{"compound": "In4GaAs3Sb2", "space_group": "Cm", "method": "PET-OMAD-S+D3(BJ) (machine-learned potential)", "K0 [GPa]": 54}
{"compound": "InAg2MgBa (100)", "space_group": "I-4m2, No. 119", "system": "film thickness 4.5 Å", "method": "r²SCAN+SOC", "remark": "doubtful", "mean density of states in a window of roughly ±0.2 eV centred on EF [states/eV per atom]": 0.454}
{"compound": "niobium(II) sulfide (NbS)", "space_group": "P3m1, No. 156", "system": "Al(Nb) defect, sublattice concentration 1/18", "method": "DFT (PBEsol)", "mean density of states in a window of roughly ±0.4 eV centred on EF [states/eV per atom]": 0.596}
{"compound": "ilmenite-type zinc metasilicate", "system": "Au(Zn) defect, sublattice concentration 1/8", "method": "DFT-LDA", "net μ_spin per cell [Bohr magnetons]": 0.999, "max. atomic spin moment ms [Bohr magnetons]": 0.503}
{"compound": "TaHf3Se8", "space_group": "P-3m1, No. 164", "system": "V(Hf)^0 defect (site 2 of 2), cell size N_atoms = 36", "method": "DFT-LDA", "mean density of states in a window of roughly ±0.4 eV centred on EF [states/eV per atom]": 0.462}
{"compound": "K4ZnSb2", "space_group": "R-3m", "system": "(11-20) surface, 5.9 Å film", "method": "HSE12", "ionization energy [eV]": 2.82}
{"compound": "InNb3", "space_group": "Pm-3n, No. 223", "system": "Na(In) defect, sublattice concentration 1/8", "method": "mBEEF", "mean density of states in a window of roughly ±0.4 eV centred on EF [states/eV per atom]": 1.239}
{"compound": "cadmium monoxide (CdO)", "space_group": "P63/m, No. 176", "system": "(10-10) surface, film thickness 19.7 Å", "method": "HSE06 hybrid DFT", "electron affinity [eV]": 4.34}
{"compound": "TiVB2", "space_group": "Pm", "method": "MACE-MPA-0 (machine-learned potential)", "mixing energy relative to VB and TiB in the Cmcm structure [meV atom⁻¹]": -24.88}
{"compound": "SnGe3STe3", "space_group": "Pm, No. 6", "method": "r2SCAN meta-GGA", "unit-cell parameter a [Å]": 4.488, "b lattice parameter [Å]": 8.284, "cell length c [Å]": 6.060}
{"compound": "Si4GeSn3", "space_group": "Pmm2, No. 25", "system": "Si(Sn)^0 defect (next to 1 Ge, 2 Si and 1 Sn), cell size N_atoms = 32", "method": "vdW-DF3-opt1", "mean density of states in a window of roughly ±0.4 eV centred on EF [states/eV per atom]": 0.078}
{"compound": "Mo5Nb2Ta (100)", "space_group": "I4/mmm, No. 139", "system": "film thickness 11.2 Å", "method": "r2SCAN meta-GGA", "surface energy [J/m2]": 2.87}
{"compound": "Nb4W3Mo2", "space_group": "P-3m1", "system": "(10-10) surface, 7.8 Å film", "method": "r2SCAN meta-GGA", "surface energy [J/m2]": 3.22}
{"compound": "W11NbTa4", "space_group": "P-4m2, No. 115", "system": "V(W)^0 defect (site 1 of 7), 32-atom supercell, elemental reference states", "method": "r2SCAN meta-GGA", "defect formation enthalpy ΔHf [eV]": 4.44}
{"compound": "Nb2Ta4C3", "space_group": "P31m, No. 157", "method": "HSE06 hybrid DFT", "mean density of states in a window of roughly ±0.4 eV centred on EF [states/eV per atom]": 0.199}
{"compound": "Li6AsPS2Se6", "space_group": "Cm, No. 8", "method": "vdW-DF-cx", "hole effective mass mh* harmonically averaged over directions [m0]": 1.131}